- ordered In0.5Al0.5Sb in P-4m2, #115: phonons at Γ and the response to a field (r2SCAN+rVV10) relative permittivity εr (static, AMSET input) 13.7, effective polar phonon energy 25 meV
- (CH8N5)(C4N5) in P21, #4: r2SCAN meta-GGA (remark: without LO-TO splitting) top zone-centre optical mode 3646 cm^-1
- Hf4BaN6(130) surface in Cmcm, #63: r2SCAN+rVV10 valence band maximum below the vacuum level 3.3 eV
- CdGe2O5 in P-1, #2: r2SCAN meta-GGA static εr 13
- HfZnAl in Imma, gap: HSE06, wavelength: 365, period: 100, width: 30, height: 150: PBEsol, with independent particles film n at 365 nm 2.84, extinction coefficient κ of the film at a wavelength of 365 nm 2.80
- VO in Pmmn, #59: r2SCAN+DMFT at 600 K with no U on the anions, paramagnetic, at long wavelengths static electronic refractive index (DFT+DMFT) 2.31
- ordered BeSe0.75S0.25 in P-4m2, #115: r2SCAN+rVV10, from the elastic constants longitudinal sound velocity vl (polycrystalline average) 6.54 km/s, vt (polycrystal) 3.94 km/s, Debye temperature (TD) derived from the elastic tensor 508 K
- CuRhLa in Imma, #74: r2SCAN, with independent particles extinction coefficient κ of the film at a wavelength of 365 nm 3.06, film n at 365 nm 2.63
- ordered In0.125Al0.875Sb in F-43m, #216: Boltzmann equation in r2SCAN+rVV10 max/min LTC anisotropy at 300 K (DFT-r2SCAN + BTE) 1.00, 300 K lattice thermal conductivity (LTC) in the lowest-κ direction from r2SCAN Boltzmann transport calculations 27.04 W m⁻¹ K⁻¹, mean relative phonon linewidth at 300 K (BTE, r2SCAN) 0.29 %, average κ_lat (r2SCAN+vdW, 300 K) 27.0 W m⁻¹ K⁻¹
- ordered Mg0.25Hg0.75Te(110) surface in P-43m, #215: r2SCAN meta-GGA surface energy 0.2 J m-2
- HgNbZrC in P-3m1, #164: r2SCAN meta-GGA modulus of rigidity (G) 78 GPa, modulus of elasticity in tension 198 GPa
- orthorhombic Bi2Se3 in Pnma: strained cells' stresses (r2SCAN+rVV10) longitudinal elastic modulus (AMSET input) 49 GPa